Compound; Space group; System; Theory; Remark; Electron effective mass m* [m0]; measured
orthorhombic CsLiTa2O6; Pmm2, no. 25; -; DFT (PBE); doubtful; 0.64; -
monoclinic zinc metavanadate; C2, no. 5; ε_biax = +0.75% in the (001) plane; DFT (PBEsol); doubtful; 3.82; -
orthorhombic Zr3GeO8; Pmm2, no. 25; -; DFT-LDA; -; 0.50; -
wurtzite cadmium monosulfide; -; -; TPSS; -; 0.14; electron mass = 0.2 m_e (0 K)
WSO6; P4mm; -; LAK; doubtful; 0.61; -
Li2VNbO6; R3; -; revPBE; doubtful; 2.43; -
tetragonal scandium orthoniobate; P-4m2, no. 115; -; DFT (PBEsol); doubtful; 0.60; -
tetragonal Na2LiInP2; P-4m2, no. 115; -; DFT (PBE); -; 0.08; -